fluorite-type NiSi2, ε = +3% along [001], all other strain components zero / rSCAN / near-Fermi-level density of states (DOS, window half-width ≈ 0.2 eV): 0.277 states/eV per atom / mean magnitude of the group velocity on the Fermi surface: 7.339 10⁵ m/s
AgCu2Al (R-3m) / GGA-PBEsol / near-Fermi-level density of states (DOS, window half-width ≈ 0.2 eV): 0.281 states/eV per atom
tetragonal RhO2 (P4_2/mnm, #136) / BLYP / near-Fermi-level density of states (DOS, window half-width ≈ 0.2 eV): 0.710 states/eV per atom
hexagonal MoFeSn (P6_3/mmc, #194) / GGA-PBEsol / near-Fermi-level density of states (DOS, window half-width ≈ 0.2 eV): 0.839 states/eV per atom / maximum site-projected spin moment: 2.042 μB
CuSbF4 (Cmmm), at 12 GPa / GGA-PBEsol (remark: doubtful) / near-Fermi-level density of states (DOS, window half-width ≈ 0.2 eV): 0.437 states/eV per atom
trigonal HfTiSe2Te2 (P3m1, #156) / PBE+D3(BJ) (remark: doubtful) / near-Fermi-level density of states (DOS, window half-width ≈ 0.2 eV): 0.337 states/eV per atom
A15 Cr3Pt (Pm-3n), started as P42/mmc / r²SCAN / near-Fermi-level density of states (DOS, window half-width ≈ 0.2 eV): 1.456 states/eV per atom / energy relative to the P63/mmc phase: -4.03 meV per atom
orthorhombic GeSiCSn (Pmm2, #25) / RPBE / near-Fermi-level density of states (DOS, window half-width ≈ 0.2 eV): 0.399 states/eV per atom / mean magnitude of the group velocity on the Fermi surface: 7.005 10⁵ m/s
Sr2CrReO6 (Fm-3m), -2.4% biaxial strain in the (111) plane / GGA-PBEsol (remark: doubtful) / near-Fermi-level density of states (DOS, window half-width ≈ 0.2 eV): 0.224 states/eV per atom / spin polarization ratio near the Fermi energy: -96.93 % / maximum site-projected spin moment: 2.140 μB / E_strain: 14.50 meV per atom / average in-plane normal stress (+ tensile, − compressive): -8.199 GPa
tetragonal RuCoSi4 (P4/mmm, #123) / GGA-PBE / near-Fermi-level density of states (DOS, window half-width ≈ 0.2 eV): 0.414 states/eV per atom
RuCu2Al6 (P-3m1) / rVV10 / near-Fermi-level density of states (DOS, window half-width ≈ 0.2 eV): 0.385 states/eV per atom
cubic FePtNi6 (Fm-3m, #225) / revPBE / near-Fermi-level density of states (DOS, window half-width ≈ 0.2 eV): 1.155 states/eV per atom / spin polarization ratio near the Fermi energy: -71.38 % / maximum site-projected spin moment: 2.999 μB
cubic SrNbO3, biaxial ε∥ = -1.5%, (001) plane / GGA-PBE / near-Fermi-level density of states (DOS, window half-width ≈ 0.2 eV): 0.242 states/eV per atom / E_strain: 7.030 meV per atom / average in-plane normal stress (+ tensile, − compressive): -5.837 GPa
1T-RhTe2 / r²SCAN+rVV10 / near-Fermi-level density of states (DOS, window half-width ≈ 0.2 eV): 0.505 states/eV per atom
hexagonal Sc2AlP3 (P-6m2, #187) / r²SCAN / near-Fermi-level density of states (DOS, window half-width ≈ 0.2 eV): 0.157 states/eV per atom
tetragonal La2FeAlO6 (P4/mmm, #123), at p = 12 GPa / LDA / near-Fermi-level density of states (DOS, window half-width ≈ 0.2 eV): 0.244 states/eV per atom / spin polarization ratio near the Fermi energy: -56.74 %